{"formula": "HBr adsorption on clean Ia-3 In2O3(111)", "case": "coverage 0.56 per nm², intact", "xc": "r²SCAN+rVV10", "remark": "at best metastable, as a reacted form is lower in r2SCAN+rVV10", "minimum Br-In distance between adsorbate Br and surface In [Å]": 3.25, "largest Δr(Br–H) upon adsorption [Å]": 0.010}